DFT results

r²SCAN run on hcp Cd in P63/mmc (remark: doubtful) finished: density of states within about 0.2 eV of the Fermi level = 0.213 states/eV per atom
r²SCAN run on Ir-Rh-Al compound IrRhAl2 in P3m1 finished: lowest optical phonon at the zone centre (negative if imaginary) = 64.45 cm⁻¹